Simulation summary

With r2SCAN, we obtain for the (010) surface of AgHg2BS4 (Pmn21) a surface energy of 0.23 J/m2. With PBEsol, we obtain for a (114)-oriented surface of Al2Cu3Pd4 (I4/mmm, tetragonal) a surface energy of 1.77 J/m2. With r2SCAN, we obtain for a (0001)-oriented surface of NaSbTeO6 (P-31c, trigonal) a surface energy of 0.35 J/m2. With r2SCAN, we obtain for a (11-22)-oriented surface of Sn6Mn6Mg (P6/mmm, hexagonal) (remark: perhaps lowered by a distortion) a surface energy of 0.90 J/m2. With r2SCAN, we obtain for a (112)-oriented surface of In5IrNa (P4/mmm, tetragonal) a surface energy of 0.67 J/m2. Calculations on the (01-11) surface of Zr4N (P-3m1) with r2SCAN yield a surface energy of 1.76 J/m2. Calculations on a (0001)-oriented surface of CaSb2Te4 (R-3m, rhombohedral) with r2SCAN+rVV10 yield a surface energy of 0.15 J/m2. With r2SCAN, we obtain for a (10-11)-oriented surface of Al3CuCo (P3m1, trigonal) (without spin polarization) a surface energy of 1.77 J/m2. Calculations on the (111) surface of V3Sn (Pm-3n) with r2SCAN yield a surface energy of 2.12 J/m2. With r2SCAN, we obtain for the (10-13) surface of AgScSe2 (P-3m1) (remark: perhaps lowered by a distortion) a surface energy of 0.48 J/m2. Calculations on a (221)-oriented surface of GaDy3O6 (Cmc2_1, orthorhombic) with r2SCAN (remark: may be polar) yield a surface energy of 1.30 J/m2. Calculations on a (1-10)-oriented surface of PdNi7Si8 (P-1, triclinic) (without spin polarization) with r2SCAN yield a surface energy of 1.76 J/m2.